crystal; space group; system; theory; remark; result
NiSi; Pnma; cleavage on the (001) plane, MnP-type structure, axes b < a < c, cut between atomic planes 0.93 Å apart, with Si outermost on both sides; DFT (r2SCAN); -; "tensile stress across the cleavage plane when rigidly opened by 1.4 Å 16.2 GPa; tensile stress across the cleavage plane when rigidly opened by 1.9 Å 8.00 GPa; tensile stress across the cleavage plane when rigidly opened by 2.6 Å 2.74 GPa; tensile stress across the cleavage plane when rigidly opened by 3.6 Å 0.57 GPa"
Pt; Fm-3m; cleavage on the (111) plane, cut between atomic planes 2.27 Å apart; DFT (r2SCAN); a lower, probably false magnetic state was set aside; "tensile stress across the cleavage plane when rigidly opened by 0.15 Å 16.6 GPa; tensile stress across the cleavage plane when rigidly opened by 0.3 Å 24.5 GPa; tensile stress across the cleavage plane when rigidly opened by 0.45 Å 26.7 GPa; tensile stress across the cleavage plane when rigidly opened by 0.6 Å 25.6 GPa; tensile stress across the cleavage plane when rigidly opened by 0.8 Å 22.0 GPa; tensile stress across the cleavage plane when rigidly opened by 1.05 Å 16.7 GPa"
titanium(IV) oxide; P4₂/mnm; brittle cleavage parallel to the (110) crystallographic plane, rutile-type, interlayer spacing 0.71 Å at the cleavage plane, O as the top layer of each surface; DFT (r2SCAN); -; "tensile stress across the cleavage plane when rigidly opened by 1.4 Å 9.67 GPa; tensile stress across the cleavage plane when rigidly opened by 1.9 Å 4.76 GPa; tensile stress across the cleavage plane when rigidly opened by 2.6 Å 1.84 GPa; tensile stress across the cleavage plane when rigidly opened by 3.6 Å 0.47 GPa"
diplatinum silicide; I4/mmm; brittle cleavage parallel to the (100) crystallographic plane, interlayer spacing 1.97 Å at the cut, mixed Pt/Si termination on both faces; DFT (r2SCAN); -; "tensile stress across the cleavage plane when rigidly opened by 0.15 Å 17.6 GPa; tensile stress across the cleavage plane when rigidly opened by 0.3 Å 26.6 GPa; tensile stress across the cleavage plane when rigidly opened by 0.45 Å 29.6 GPa; tensile stress across the cleavage plane when rigidly opened by 0.6 Å 28.0 GPa; tensile stress across the cleavage plane when rigidly opened by 0.8 Å 23.3 GPa; tensile stress across the cleavage plane when rigidly opened by 1.05 Å 17.2 GPa"
metallic silver; Fm3̄m; brittle cleavage parallel to the (100) crystallographic plane, cut across the 2.05 Å interlayer gap; DFT (r2SCAN); -; "tensile stress across the cleavage plane when rigidly opened by 0.15 Å 6.63 GPa; tensile stress across the cleavage plane when rigidly opened by 0.3 Å 10.4 GPa; tensile stress across the cleavage plane when rigidly opened by 0.45 Å 12.1 GPa; tensile stress across the cleavage plane when rigidly opened by 0.6 Å 12.5 GPa; tensile stress across the cleavage plane when rigidly opened by 0.8 Å 11.9 GPa; tensile stress across the cleavage plane when rigidly opened by 1.05 Å 10.2 GPa"
copper; Fm3̄m; cleavage along a (100) plane doped with Sb at Cu sites, 1 Sb per 4 primitive in-plane unit cells (planar density 3.92 × 10¹⁴ cm⁻²), electrically neutral cell, fracture plane between layers initially 1.79 Å apart; DFT (r2SCAN); -; tensile stress across the cleavage plane when rigidly opened by 2.2 Å 3.29 GPa
elemental ruthenium; P6₃/mmc; cleavage along a (0001) plane doped with Li at Ru sites, 1 Li per 4 primitive in-plane unit cells (planar density 3.95 × 10¹⁴ cm⁻²), electrically neutral cell, fracture plane between layers initially 2.13 Å apart; DFT (r2SCAN); -; "tensile stress across the cleavage plane when rigidly opened by 0.25 Å 27.6 GPa; tensile stress across the cleavage plane when rigidly opened by 0.45 Å 33.4 GPa; tensile stress across the cleavage plane when rigidly opened by 0.54 Å 34.0 GPa; tensile stress across the cleavage plane when rigidly opened by 0.65 Å 33.3 GPa; tensile stress across the cleavage plane when rigidly opened by 0.9 Å 29.7 GPa; tensile stress across the cleavage plane when rigidly opened by 1.4 Å 19.0 GPa"
platinum dialuminide; Fm3̄m; brittle cleavage parallel to the (111) crystallographic plane, CaF2-type, interlayer spacing 1.70 Å at the cut, Al termination on both faces; DFT (r2SCAN); -; "tensile stress across the cleavage plane when rigidly opened by 0.15 Å 11.4 GPa; tensile stress across the cleavage plane when rigidly opened by 0.3 Å 16.7 GPa; tensile stress across the cleavage plane when rigidly opened by 0.45 Å 18.5 GPa; tensile stress across the cleavage plane when rigidly opened by 0.51 Å 18.6 GPa; tensile stress across the cleavage plane when rigidly opened by 0.6 Å 18.4 GPa; tensile stress across the cleavage plane when rigidly opened by 0.8 Å 16.8 GPa"
hafnium dioxide; P2₁/c; brittle cleavage parallel to the (100) crystallographic plane, baddeleyite polymorph, lattice parameters a < b < c, monoclinic angle 100°, split between atomic planes spaced by 0.72 Å to give two oxygen-terminated surfaces; DFT (r2SCAN); -; "tensile stress across the cleavage plane when rigidly opened by 0.15 Å 26.2 GPa; tensile stress across the cleavage plane when rigidly opened by 0.3 Å 37.7 GPa; tensile stress across the cleavage plane when rigidly opened by 0.45 Å 40.7 GPa; tensile stress across the cleavage plane when rigidly opened by 0.6 Å 38.7 GPa; tensile stress across the cleavage plane when rigidly opened by 0.8 Å 33.0 GPa; tensile stress across the cleavage plane when rigidly opened by 1.05 Å 24.5 GPa"
lead sulphide; Fm3̄m; brittle cleavage parallel to the (110) crystallographic plane, interlayer spacing 2.11 Å at the cut, mixed Pb/S termination on both faces; DFT (r2SCAN); -; "tensile stress across the cleavage plane when rigidly opened by 1.05 Å 6.36 GPa; tensile stress across the cleavage plane when rigidly opened by 1.4 Å 4.78 GPa; tensile stress across the cleavage plane when rigidly opened by 1.9 Å 2.85 GPa; tensile stress across the cleavage plane when rigidly opened by 2.6 Å 1.24 GPa; tensile stress across the cleavage plane when rigidly opened by 3.6 Å 0.35 GPa"
tungsten monocarbide; P6̄m2; brittle cleavage parallel to the (0001) crystallographic plane, WC-type lattice, fracture surfaces ending in C and W respectively, their top layers 1.42 Å apart in the bulk; DFT (r2SCAN); -; "tensile stress across the cleavage plane when rigidly opened by 1.05 Å 69.1 GPa; tensile stress across the cleavage plane when rigidly opened by 1.4 Å 40.7 GPa; tensile stress across the cleavage plane when rigidly opened by 1.9 Å 17.2 GPa; tensile stress across the cleavage plane when rigidly opened by 2.6 Å 4.82 GPa; tensile stress across the cleavage plane when rigidly opened by 3.6 Å 0.88 GPa"
aluminium; Fm3̄m; brittle cleavage parallel to the (310) crystallographic plane, cut across the 0.63 Å interlayer gap; DFT (r2SCAN); -; "tensile stress across the cleavage plane when rigidly opened by 0.15 Å 7.70 GPa; tensile stress across the cleavage plane when rigidly opened by 0.3 Å 12.2 GPa; tensile stress across the cleavage plane when rigidly opened by 0.45 Å 14.5 GPa; tensile stress across the cleavage plane when rigidly opened by 0.6 Å 15.1 GPa; tensile stress across the cleavage plane when rigidly opened by 0.8 Å 14.0 GPa; tensile stress across the cleavage plane when rigidly opened by 1.05 Å 11.2 GPa"
HfN; Fm-3m; cleavage on the (110) plane, cut between atomic planes 1.60 Å apart, with Hf and N outermost on both sides; DFT (r2SCAN); r2SCAN probably overstates the clean faces' magnetism; "tensile stress across the cleavage plane when rigidly opened by 0.15 Å 23.9 GPa; tensile stress across the cleavage plane when rigidly opened by 0.3 Å 37.2 GPa; tensile stress across the cleavage plane when rigidly opened by 0.45 Å 43.0 GPa; tensile stress across the cleavage plane when rigidly opened by 0.55 Å 43.9 GPa; tensile stress across the cleavage plane when rigidly opened by 0.6 Å 43.7 GPa; tensile stress across the cleavage plane when rigidly opened by 0.8 Å 40.2 GPa"
elemental silicon; Fd3̄m; cleavage along a (111) plane doped with Zn at Si sites, 1 Zn per 4 primitive in-plane unit cells (planar density 1.95 × 10¹⁴ cm⁻²), electrically neutral cell, fracture plane between layers initially 2.36 Å apart; DFT (r2SCAN); -; tensile stress across the cleavage plane when rigidly opened by 2.2 Å 2.26 GPa
cobalt metal; P6₃/mmc; cleavage along a (0001) plane doped with Sn at Co sites, 1 Sn per 4 primitive in-plane unit cells (planar density 4.78 × 10¹⁴ cm⁻²), electrically neutral cell, fracture plane between layers initially 1.98 Å apart; DFT (PBEsol); -; tensile stress across the cleavage plane when rigidly opened by 2.2 Å 4.40 GPa